Simulation summary

Ru6ZrSc5 (Immm, #71) | HISS | average DOS within approximately ±0.4 eV of the Fermi level 0.457 states/eV per atom